Simulation summary

Crystal  Symmetry  Case  Functional  Remark  Result  experiment
C8HfMo2TaZr4  C2/m  +1% biaxial strain in the (001) plane  BEEF-vdW  -  density of states within about 0.4 eV of the Fermi energy 0.358 states/eV per atom  -
Al2CuNi2Pt  Amm2  -  PBEsol  -  enthalpy of formation -0.52 eV atom⁻¹  -
Nb3Ru5Ti2  P4/mmm  -  AM05  -  density of states within about 0.2 eV of the Fermi energy 0.930 states/eV per atom  -
Pd3Sn  Fm-3m  -  r2SCAN-L  -  density of states within about 0.2 eV of the Fermi energy 0.427 states/eV per atom; mean Fermi velocity ⟨v_F⟩ 8.245 10⁵ m/s  -
CPb2Si  R3m  at 1 GPa  r2SCAN+rVV10  -  mean atomic volume 21.1 Å³/atom  -
NaO9Rb2Ta3  P-3m1  -  HSE06  -  computed minimum direct band gap 3.707 eV  -
Cd2HgS2Te  Imm2  -  Stillinger-Weber (force field)  -  polycrystalline shear modulus in the Voigt-Reuss-Hill approximation 27.39 GPa; polycrystalline Young's modulus (Hill) 70.42 GPa; ν (Hill average) 0.285; polycrystalline longitudinal elastic wave velocity v_l 3.835 km s⁻¹; transverse elastic wave velocity in the polycrystal 2.102 km s⁻¹; elastic Debye temperature θ_D 231.0 K  -
CoFe6Ni3  P4mm  -  SevenNet-l3i5 (machine-learned potential)  -  mean atomic volume 11.4 Å³/atom  -
MoP2V  P63/mmc  -  PET-MAD-S 1.6 (machine-learned potential)  -  mean atomic volume 13.8 Å³/atom  -
U3ReO12  Im-3m  +1.5% biaxial strain in the (110) plane  LDA+U  -  computed VBM–CBM gap 1.61 eV  -
zincblende tin(II) telluride  -  -  HSE06  -  computed VBM–CBM gap 0.35 eV  SnTe (NaCl type, Fm-3m): band gap 0.18 eV (300 K)
BaIn8Rh4Ru2Sr  P2/m  -  PBEsol  -  elastic Debye temperature θ_D 268.7 K  -
MnPt2Zr  Pmmm  -  r2SCAN  not the ground state  computed VBM–CBM gap 0.00 eV  -
Al4FeGa2Sc2  I4/mmm  -  HSEsol  -  incompressibility 100 GPa  -
Hf3Ni4Ta  P4/mmm  -  PBEsol  -  mean atomic volume 15.1 Å³/atom  -
CdSn4Se5  I4/mmm  -  LDA  -  mean atomic volume 25.6 Å³/atom  -